1. Mg₂Zn₃Al₂ [C2/m], (110) surface, t_film = 11.1 Å: WC (remark: doubtful: it includes the strain energy of another functional's geometry) surface formation energy 1.0 J/m2
2. Rb₂VCl₃F [Immm]: HISS (remark: not the ground state) computed energy gap 4.7 eV
3. Na₂HOBr [P2₁/m]: DD-RSH-CAM computed largest E_g near the Fermi energy 7.012 eV, computed highest occupied to lowest unoccupied eigenvalue gap 7.012 eV
4. ZrRuPdGa [I-4m2], (100) surface, t_film = 6.3 Å: v2-sregTM DOS within ~0.2 eV of E_F 0.794 states/eV per atom
5. ZrMoO₄ [I4₁/amd], (110) surface, t_film = 8.8 Å: HSE06 largest atomic spin magnetic moment 1.437 μB
6. Fe₃Pt₂Pd [P4/mmm], (110) surface, t_film = 7.6 Å: PET-OMat-S (machine-learned potential) surface formation energy 2.1 J/m2
7. D022 TaAl₃, Be_{Al} (site 1 of 2), 1/27 substitution: GGA-PBEsol substitutional energy 0.5 eV
8. CoPtCu₄Al [Pm]: EAM (force field) bulk elastic modulus 123 GPa
9. Pd12Sn3Bi [P4/mmm], neutral Sn-on-Pd antisite (site 4 of 5), 32-atom cell, from the pure elements: r2SCAN+D3(BJ)-ATM formation energy E_f 1.2 eV
10. rock-salt GaTe [Fm-3m], Pb substituting for Ga, 1 in 27: LDA (remark: doubtful) DOS within ~0.4 eV of E_F 0.483 states/eV per atom
11. Mg₂La₈In [C2/m], (001) surface, t_film = 22.8 Å: GGA-PBEsol E_vac − E_F 3.1 eV
12. Mg₁₄NiSn [P-6m2]: r²SCAN DOS within ~0.4 eV of E_F 0.351 states/eV per atom